First-principles data

Compound, Symmetry, Theory, Formation energy per atom [eV/atom]
Y2Co4In3, P-3m1, PET-OMat-S (machine-learned potential), -0.1